- ZnRh2Ba in R-3m, rhombohedral: r2SCAN+SOC density of states within about 0.4 eV of the Fermi energy 0.681 states/eV per atom
- Al9Cu4Pt2 in R3, rhombohedral: r2SCAN meta-GGA density of states within about 0.4 eV of the Fermi energy 0.219 states/eV per atom